Task: estimate the PBEsol on HSE06 geometries result for S on Si's site next to a vacancy of Si in diamond cubic Si (space group Fd-3m) (charge +1, spin 1/2, about Cs symmetry, nucleus: Si with 3 Si at 2.34 Å, with the most spin) (remark: the isotropic part lacks core polarization).
Answer: ²⁹Si Fermi contact term -224 MHz and anisotropic part b of the silicon-29 hyperfine interaction (where A∥ = a + 2b) -41.1 MHz

Task: estimate the HSE06 result for B_Si in tetragonal HfSiO4 (space group I4_1/amd) (charge +1, spin 1, about C2v symmetry, nucleus: Si with 4 O at 1.62 to 1.63 Å, 3.53 Å from the atom with the most spin, mean of 2 alike) (remark: a lower, rearranged state exists; the isotropic part lacks core polarization).
Answer: ²⁹Si Fermi contact term 0.64 MHz and anisotropic part b of the silicon-29 hyperfine interaction (where A∥ = a + 2b) -0.27 MHz

Task: estimate the DD-PBE0 on HSE06 geometries result for the H_i–Ge_Si pair in 4H-SiC (4H polytype, charge 0, spin 1/2, on the quasi-cubic site of Si, about Cs symmetry, nucleus: Si with 4 C at 1.87 to 1.89 Å, 3.97 Å from the atom with the most spin, mean of 2 alike) (remark: this charge is never the stable one; the isotropic part lacks core polarization).
Answer: ²⁹Si Fermi contact term -30.0 MHz and anisotropic part b of the silicon-29 hyperfine interaction (where A∥ = a + 2b) -3.11 MHz

Task: estimate the HSE06 result for As_N in beta-Si3N4 (charge -3, spin 1/2, on the N site with 3 Si at a mean 1.74 Å, about C1 symmetry, nucleus: Si with 3 N at 1.78 to 1.84 Å and 1 As at 2.33 Å, 2.33 Å from the atom with the most spin) (remark: this charge is never the stable one; the isotropic part lacks core polarization).
Answer: ²⁹Si Fermi contact term -239 MHz and anisotropic part b of the silicon-29 hyperfine interaction (where A∥ = a + 2b) -17.8 MHz

Q: What does PBEsol on HSE06 geometries give for a vacancy of O next to a vacancy of O in α-quartz SiO2 (space group P3221) (charge +1, spin 1/2, about C1 symmetry, nucleus: Si with 2 O at 1.64 Å and 1 Si at 2.41 Å, with the most spin) (remark: this charge is never the stable one; the isotropic part lacks core polarization)?
A: The ²⁹Si Fermi contact term is -675 MHz and the anisotropic part b of the silicon-29 hyperfine interaction (where A∥ = a + 2b) is -60.5 MHz.

Task: estimate the PBEsol on HSE06 geometries result for the Vac_N–F_O pair in sinoite (Si2N2O) (charge +1, spin 1/2, about C1 symmetry, nucleus: Si with 2 N at 1.72 to 1.73 Å, 2.65 Å from the atom with the most spin) (remark: this charge is never the stable one; the isotropic part lacks core polarization).
Answer: ²⁹Si Fermi contact term 47.8 MHz and anisotropic part b of the silicon-29 hyperfine interaction (where A∥ = a + 2b) -19.9 MHz